Calculated properties

1. O32RaSr23Zr4 [No. 65]: r2SCAN ΔE_f -3.14 eV atom⁻¹